Crystal & Space group & Case & Theory & Result \\
\hline
Ti3SrBa2O9 & Amm2, no. 38 & under uniaxial strain of -0.75% in the [100] direction & MACE-MPA-0 (machine-learned potential) & volume 13.1 Å³ per atom \\
Sr3ZrTi2O9 & Cmmm & -2.25% biaxial strain in the (001) plane, other dimensions held & LDA & mean electron mass 0.55 electron masses \\
TiZrPb2O6 & P4mm, no. 99 & - & revTPSS & theoretical smallest direct gap 2.029 eV \\
ordered AlP0.75As0.25 & Amm2, no. 38 & - & r2SCAN+rVV10 & energy of formation -0.69 eV per atom \\